First-principles data

clean RuAl(110), surface Ru atom (bonded to H, 6 Al and 4 Ru, and to C of the adsorbate; level with the adsorbate-free surface's top heavy atom) beside reacted SiMe3(NHSiMe3) (split into C5H16NSi2 (on Ru) and CH3 (on Ru)), coverage 1.00 per nm² by RPBE ΔSCF on r2SCAN+rVV10 geometries (remark: its lab check passed, but had no case like this; other products may be lower) -> Ru 3d5/2 binding energy shift relative to the substrate peak 0.13 eV